| Formula | Space group | System | Method | Remark | Result |
|---|---|---|---|---|---|
| α-BBO (BBO) | - | p-type conduction | r²SCAN with spin–orbit coupling | - | max. power factor/τ (T = 300 K) 12 ×10¹⁰ W/(m K² s); max. power factor/τ (T = 600 K) 12 ×10¹⁰ W/(m K² s); max. power factor/τ (T = 900 K) 11 ×10¹⁰ W/(m K² s) |
| lanthanum rhodium fluoride (LaRhF6) | Fm-3m | - | DFT-r2SCAN | has imaginary modes | optical permittivity ε_opt 2.37; lattice contribution to the static dielectric constant 2.80; refractive index n 1.54; birefringence Δn 0.000; R (below E_g) 0.045; clamped-ion polarisability 11.8 Å³ per formula unit |
| barium palladium oxide (Ba2PdO3) | Immm | CB electrons | HSE06 with spin–orbit coupling | - | thermopower at 300 K for a doping level of 1e+18 cm⁻³ -522 μV K⁻¹; thermopower at 300 K for a doping level of 1e+19 cm⁻³ -327 μV K⁻¹; thermopower at 300 K for a doping level of 1e+20 cm⁻³ -151 μV K⁻¹; thermopower at 300 K for a doping level of 1e+21 cm⁻³ -45 μV K⁻¹ |
| C6H4Cl2N2NiO | P2/c | - | r²SCAN+rVV10 | - | average phonon frequency of the Ni atoms 189 cm^-1; average phonon frequency of the C atoms 870 cm^-1; average phonon frequency of the O atoms 592 cm^-1; average phonon frequency of the N atoms 712 cm^-1; average phonon frequency of the H atoms 1657 cm^-1; average phonon frequency of the Cl atoms 183 cm^-1 |